Simulation summary

Mg2Cd5Se2Te5 [Cm], neutral Se vacancy (next to 1 Cd and 3 Mg), 42-atom cell by PBEsol (remark: doubtful: it relaxed to a cell whose proportions differ from the given one's by over 8%) => computed largest Eg near the Fermi energy 0.811 eV, computed electronic gap between occupied and empty levels 0.811 eV
NaCrSe₂ [#160], (112̄0) facet, thickness t = 7.4 Å by r2SCAN => nearest-neighbor distance averaged over all atoms 2.552 Å, slab thickness between the outermost nuclei 5.798 Å, closest atom–atom distance 2.409 Å
ordered Mg₀.₅Cd₀.₂₅Zn₀.₂₅Se [#156], neutral vacant cadmium site, 32 atoms/cell by RS-DDH (remark: doubtful: the moment doesn't fit the electron count, so bands are partly filled on this k-mesh) => computed largest Eg near the Fermi energy 1.897 eV, computed electronic gap between occupied and empty levels 0.000 eV, net spin magnetization integrated over the cell 1 Bohr magnetons, maximum spin magnetic moment on a single atom 0.209 Bohr magnetons
Ni₃Al [#59], (100) facet, thickness t = 8.1 Å by r2SCAN => surface formation energy 2.10 J m⁻²
CdSiSb₂ [#122], gallium incorporated on the silicon sublattice, sublattice concentration 1/8 by HSE06 (remark: doubtful) => substitution energy -0.14 eV
NbVI₆ [#162], neutral iodine self-interstitial, 24 atoms/cell by HSE06+D3(BJ) (remark: doubtful: the run may have ended in a false, metastable or unconverged electronic or spin state) => computed largest Eg near the Fermi energy 0.325 eV, computed electronic gap between occupied and empty levels 0.000 eV
Cd₃SSeTe [#186], (101̄0) facet, thickness t = 7.5 Å by r2SCAN => surface formation energy 0.26 J m⁻²
Ta₂CuAl₅ [#123] by r2SCAN => mean density of states in a window of roughly ±0.4 eV centred on EF 0.496 states/eV per atom
IrRh₃Al₁₂ [#44] by PET-MAD-S 1.6 (machine-learned potential) => bulk modulus B 133 GPa
ZrNb2Mo [P4/mmm] by MACE-MPA-0 (machine-learned potential) => bulk modulus B 160 GPa
HfSi2C3 [Imm2] by PBEsol => hole effective mass (harmonic mean over directions) 0.924 m₀, Voigt–Reuss–Hill shear modulus 68.14 GPa, modulus of elasticity (Hill average) 182.7 GPa, Hill-averaged Poisson ratio 0.340, vL (polycrystal) 6.696 km/s
Ag4In [R-3m], (10-11) surface, 5.1 Å film by r2SCAN => nearest-neighbor distance averaged over all atoms 2.781 Å, slab thickness between the outermost nuclei 3.742 Å, closest atom–atom distance 2.769 Å